Computed values

r2SCAN run on Zn4SeS3 (space group P-43m, #215), substitutional Hf on the Zn site (HfZn), ordered alloy finished: closest hafnium–sulfur distance, charge state 0 = 2.42 Å, Hf off-site displacement, q = 0 = 0.39 Å